First-principles data

r²SCAN+D3(BJ) gives CsRb3TeHI in Imm2 (remark: doubtful: it includes the strain energy of another functional's geometry) a heat of formation of -1.1 eV/atom.
DFT-r2SCAN gives Zr2MoAu in Fm-3m a density of states within about 0.2 eV of the Fermi energy of 0.767 states/eV per atom and an average band velocity magnitude at EF of 4.249 10⁵ m/s.